First-principles data

[DD-r²SCAN] sapphire (Al₂O₃), (V(O)–Ge(Al)) defect complex, total magnetization (μB): 0 for q = +1, 1 for q = 0 (remark: such values missed their lab check): relaxation energy in charge state +1, from the equilibrium geometry of charge state 0 = 1.54 eV, dimensionless Huang–Rhys coupling constant S for the defect relaxing in charge state +1 from its charge 0 geometry = 25, effective vibrational quantum ħΩ at charge +1 along the generalized coordinate Q between charge states +1 and 0 = 53 meV, relaxation energy in charge state 0, from the equilibrium geometry of charge state +1 = 1.48 eV, dimensionless Huang–Rhys coupling constant S for the defect relaxing in charge state 0 from its charge +1 geometry = 27, effective vibrational quantum ħΩ at charge 0 along the generalized coordinate Q between charge states +1 and 0 = 47 meV
[r²SCAN molecular dynamics] GaSb (F-43m), recoiling Sb atom, bonded to 4 Ga, 144-atom cell at 0 K, kicked along [-0.08 -1 -0.75], 33° from pointing at a bonded neighbour, on a line that passes 0.7 Å from the Sb atom 4.3 Å ahead, one trajectory after a recoil of 17.2 eV: kinetic energy of the primary knock-on atom at 75.79 fs = 2.78 eV, kinetic energy of the primary knock-on atom at 113.71 fs = 0.55 eV, kinetic energy of the primary knock-on atom at 173.84 fs = 0.02 eV, kinetic energy of the primary knock-on atom at 256.34 fs = 0.08 eV, kinetic energy of the primary knock-on atom at 383.84 fs = 0.25 eV, kinetic energy of the primary knock-on atom at 578.84 fs = 0.30 eV
[HSE06-D3(BJ)//r²SCAN+rVV10] amorphous HfO₂ with 6.7 F/nm², ligand transfer F* + GaCl3 → Cl* + GaFCl2, which hands Cl to a top Hf atom (originally bonded to 5 F and 1 O), lateral cell area of 1.19 nm² (remark: not checked against measurements; one patch of a glass that a learned potential made; the surface is metastable, as it has a lower form): initial-state adsorption energy E_ads (negative values indicate binding) = -1.70 eV, ΔE_rxn (separated reactants → separated products) = 0.56 eV, E(adsorbed products) − E(separated reactants) = -1.15 eV, desorption energy of the product molecule = 1.71 eV
[HISS] zinc-blende GaP (F-43m), P on Ga's site, net spin 0 μB at charge +2 and 1 μB at charge +1 (remark: such barriers missed their lab check, and real ones can be far lower): classical hole capture barrier at charge +1 from the configuration coordinate diagram = 0.18 eV, activation barrier for capture of a hole at charge +1, Marcus model = 0.27 eV
[RPBE] aluminum arsenide (AlAs) (F4̄3m, cubic), constant hydrostatic P = 8 GPa, tension ∥ [111], other σij relaxed, σ and ε referenced to the state under P alone (remark: not checked against measurements): ideal tensile strength (first maximum of the true stress) = 21.5 GPa, engineering tensile strain at peak stress = 22.5 %
[PBE0-D3(BJ)/SMD//B3LYP-D4] silicon oxidation by aqueous H₂O₂ in the cluster approximation (Si-Si bond of Si(OH)₃-SiH₂SiH₃), 1 M etchant, +3 explicit H2O, multi-step oxidation (remark: this method missed its lab check): relative Gibbs energy of the pre-reactive complex (25 °C, separated reactants as zero) = 15.0 kJ mol⁻¹, free energy of TS1 (Si–O formation with H transfer) relative to the isolated reactants at 25 °C = 65.7 kJ mol⁻¹, free energy of the adduct intermediate relative to the isolated reactants at 25 °C = 64.4 kJ mol⁻¹, Gibbs energy at 25 °C of the second activated complex (formation of Si–O, scission of Si–Si and O–O, transfer of hydrogen) taking the separated reactants as zero = 87.5 kJ mol⁻¹, ΔG of the product complex vs. separated reactants (25 °C) = -505.3 kJ mol⁻¹
[ωB97M-V//ωB97X-D3(BJ)] gaseous VH(NHMe)2, name: hydridobis(methylamido)vanadium (remark: not checked against measurements): adiabatic IE = 7.03 eV
[LAK on r²SCAN geometries] F-43m GaSb host with magnesium incorporated at 1.56% of the gallium lattice positions (2.7×10²⁰ cm⁻³), periodic dopant array, charge state q = 0, cell fixed to the undoped r2SCAN+rVV10 lattice, no SOC (remark: not checked against measurements): hole Fermi energy measured down from the top of the valence band = 0.159 eV, conduction band edge energy measured from the Fermi level = 0.917 eV
[optB86b-vdW on r²SCAN geometries] RhAl (Pm-3m), Re on Al's site, rich limits set by the pure elements or spontaneous vacancies, ignoring other compounds (remark: not checked against measurements): solution energy of Re under Rh-rich conditions, relative to bulk Re = 2.26 eV, solution energy of Re under Al-rich conditions, relative to bulk Re = 4.00 eV
[r2SCAN meta-GGA] titanium silicide (TiSi) (Pnma, orthorhombic), Co diffusion via vacancies, on the Ti site, paired with a V_Ti, axes b < c < a, rich limits from the pure elements or spontaneous vacancy formation, competing phases ignored (remark: this method missed its lab check; diffusion in real samples may be far faster): diffusion activation energy at the equilibrium vacancy concentration under Ti-rich conditions = 6.26 eV, diffusion activation energy at the equilibrium vacancy concentration under Si-rich conditions = 4.65 eV
[r²SCAN+rVV10] (0001) face of 4H-SiC with each surface silicon capped by a single OH group, band of the symmetric C-H stretch of CH3 bonded to N (6 modes per cell) at the reacting site after the step O-H* + Hf(NMe2)4 → O-Hf(NMe2)3* + HNMe2, lateral cell size 1.0 nm² (remark: an idealized termination; the product may have lower forms): ⟨d⟩ of the stretching bonds = 1.102 angstrom, k∥ (Cartesian, interatomic, along the bond) = 27.2 eV/Å²
[r²SCAN+rVV10 on rescaled r²SCAN geometries] vanadium silicide (VSi₂) (P6₂22, hexagonal), Nᵢ defect, lowest-energy site, N coordinated by 2 Si and 3 V, N from NH₃ with H₂ as by-product (remark: not checked against measurements): heat of solution without zero-point correction = 2.65 eV, zero-point-corrected dissolution energy (zero-point term from r²SCAN) = 2.25 eV
[rev-vdW-DF2] reaction SiH* → H* + Si* on Si-terminated Mo3Si(110) precovered with 14.8 Si per nm², simulation cell of 1.35 nm² in the surface plane (remark: the layer has a lower arrangement that the search missed): Si-H bond length in the transition state (breaking bond) = 1.87 angstrom, modulus of the imaginary harmonic frequency of the transition structure on a rigid slab = 802 1/cm, net atomic Bader charges summed over the adsorbate in the transition state = -0.10 e, zero-point energy correction to the forward activation energy = -0.10 eV
[transition-state theory on RPBE//r²SCAN+rVV10] otherwise uncovered Si₀.₅Ge₀.₅(001)-2×1, commensurate with the silicon lattice at −2.0% strain, reaction BCl* → B* + Cl* (decomposition of an adsorbed fragment; the group's Cl moves to a surface Ge atom that is bonded to its site) bridging neighbouring atoms of two dimers in one row (Si and Si), 2.36 nm² slab cell (remark: r2SCAN+rVV10 missed its lab check on barriers; a state with two lone dangling bonds may have a lower, spin-polarized form; one random arrangement of the alloy; the reference surface relaxed to a lower form): log10 k (k in s⁻¹) at 400 °C = 3.2, log10 k (k in s⁻¹) at 600 °C = 5.4, log10 k (k in s⁻¹) at 800 °C = 6.8, log10 k (k in s⁻¹) at 1000 °C = 7.7
[HSE06 (relaxed in HSE06) + transition-state theory with r²SCAN prefactors] oxygen vacancy in amorphous InGaZnO₄ (cooling rate 270 K/ps), N = 168 atoms, sample 2 (remark: a learned potential made the glass; not checked against measurements; corrected for the glass's own relaxation): base-10 logarithm of the diffusivity prefactor D0 in cm²/s in the +2 charge state, 100–400 °C = 1.2
[PBEsol on rescaled r²SCAN geometries] tantalum nitride (TaN) (P6̄2m, hexagonal), Arᵢ defect, ground-state configuration, 4 Ta and 6 N around Ar, gaseous Ar as reservoir (remark: not checked against measurements; the small cell strains the interstitial, raising its energy): heat of solution without zero-point correction = 12.67 eV, zero-point-corrected dissolution energy (zero-point term from r²SCAN) = 12.75 eV
[r2SCAN meta-GGA] wurtzite AlN (P6₃mc, hexagonal), (Sc(Al)–B(Al)) defect complex, defect charge of 0 (remark: such values missed their lab check): initial-state ΔEB(N 1s), defective minus perfect crystal, for a single atom 3.4 Å from the defect centre (lower signed value of 2 site types there) = -0.21 eV, initial-state ΔEB(N 1s) w.r.t. perfect crystal (one atom at r = 3.4 Å from defect center, higher-valued of 2 site types at this r) = 0.36 eV, initial-state chemical shift of the nitrogen 1s binding energy for one atom 3.5 Å from the centre of the defect, referenced to the perfect lattice = -0.27 eV
[harmonic transition-state theory on rev-vdW-DF2] loss of one H atom from adsorbed CH₃CH₂CH₃ to the Pt(111) surface, leaving CH₃CH₂CH₂* and H* (remark: this method missed its lab check on barriers): decadic logarithm of the forward rate coefficient in s⁻¹ at 200 °C = 6.4, decadic logarithm of the forward rate coefficient in s⁻¹ at 300 °C = 7.4, decadic logarithm of the forward rate coefficient in s⁻¹ at 400 °C = 8.1, log10 of the reverse reaction rate per site in s⁻¹ at unit coverages and 300 °C = 6.3, base-10 logarithm of the reactive sticking coefficient at 300 °C = -4.1
[r2SCAN meta-GGA] Si (Fd3̄m, cubic), substitutional O on the Si site at a perfect screw dislocation, Burgers vector 1/2⟨110⟩, line along ⟨110⟩, core structure: glide set, reconstructed with a double period, one defect per 15.4 Å of line (remark: this method missed its lab check): segregation energy to the dislocation with EF at VBM + 0.21 eV, sign chosen so that positive means attraction = 2.38 eV, segregation energy to the dislocation with EF at VBM + 0.57 eV, sign chosen so that positive means attraction = 2.36 eV
[rev-vdW-DF2] gaseous Ti(C9H16NO2)2(NEt2)2 (C9H16NO2 has SMILES COCCCN=C(C)C=C(C)[O-]), from the crystal with space group C2/c, 2 formula units per primitive cell, hypothetical packing copied from the Zr analogue: magnitude of the molecular dipole = 2.44 D, average Ti–O bond length = 1.972 angstrom, average Ti–N bond length = 2.114 angstrom
[r2SCAN meta-GGA] In-Ga-Zn oxide (amorphous, 1:1:2 metal atomic ratio), O atom (bonded to 2 In, 1 Ga and 1 Zn; 2.97 Å from the defect) at an O vacancy (charge 0; the missing O was bonded to 1 In, 1 Ga and 2 Zn; nearest metals Zn at 1.8 Å, In at 1.9 Å, Zn at 1.9 Å, Ga at 2.5 Å and Zn at 3.4 Å) (remark: such values missed their lab check; a learned potential made the glass): oxygen-17 quadrupolar coupling C_Q = 3.47 MHz, EFG tensor asymmetry = 0.40
[HSE06 at r²SCAN's lattice] ZB InP, (Si(In)–Cd(In)) defect complex, charge 0, Cs symmetry, local vibrational mode: the 3rd highest of 8 found about its light atoms (remark: further local modes may be missing): ω_harm (64-site cell, 1 k-point) = 412 1/cm
[r²SCAN+rVV10 on rescaled r²SCAN geometries] CoSi2 (Fm-3m), He trapped at a vacancy of Si, He next to 7 Si and 6 Co, including the vacancy's formation, He taken from He gas, removed Si referred to the pure element (remark: not checked against measurements; a site further from the vacancy may bind it more): heat of solution without zero-point correction = 4.45 eV, zero-point-corrected dissolution energy (zero-point term from r²SCAN) = 4.57 eV
[r2SCAN meta-GGA] zinc telluride (ZnTe) (F4̄3m, cubic), substitutional Cd on the Zn site at the Te-core 30° Shockley partial, 1/6⟨112⟩ Burgers vector, ⟨110⟩ line direction, (111) glide plane, lowest-energy core among those tried, defects 17.3 Å apart along the line (remark: this method missed its lab check in Si): segregation energy to the dislocation with EF at VBM + 0.44 eV, sign chosen so that positive means attraction = 0.19 eV, segregation energy to the dislocation with EF at VBM + 1.64 eV, sign chosen so that positive means attraction = 0.19 eV